Calculated properties

adsorbate-free Ag(111), Cl atom (bonded to 3 Ag of the surface) of the adsorbed product of the step MoCl5 → MoCl4* + Cl*, at a coverage of 0.87/nm² by r²SCAN ΔSCF on r²SCAN+rVV10 geometries (remark: not checked against measurements; may be in another magnetic state; the product may have lower forms) => ΔBE(Cl 2p3/2) vs. Cl bonded to H in HCl(g) (adsorbate-free surface work function Φ added) -6.90 eV, Cl 2p3/2 BE shift, initial-state part (adsorbate-free surface WF added, reference: Cl bonded to H in gas-phase HCl) -0.94 eV, Cl 2p3/2 BE shift due to final-state effects, referenced to Cl bound to H in HCl vapor (WF of the adsorbate-free surface added to the BE) -5.96 eV
bare Ni(111), Cl atom (bonded to 3 Ni of the surface) of the adsorbed product of the step MoO2Cl2 → MoO2Cl* + Cl*, coverage 1.20 per nm² by RPBE ΔSCF on r²SCAN+rVV10 geometries (remark: not checked against measurements; the product may have lower forms) => ΔBE(Cl 2p3/2) vs. Cl bonded to Mo in MoO$_2$Cl$_2$(g) (adsorbate-free surface work function Φ added) -2.94 eV